DFT results

Crystal; Theory; Remark; Result
Pnma Sb2S3(100) on Pna21 CdP2(100); r²SCAN+rVV10; -; "work of separation 0.35 J m⁻²; minimum distance across the interface d_min 2.82 Å; interface dipole -0.03 eV"
scandium trialuminide (111) in contact with ε-TaN-type tantalum nitride (10−11); r²SCAN+rVV10; this method failed its lab check; "work of separation 2.73 J m⁻²; adhesion energy W_ad (capped at twice the metal's surface energy) 2.73 J m⁻²; contact angle 35 °"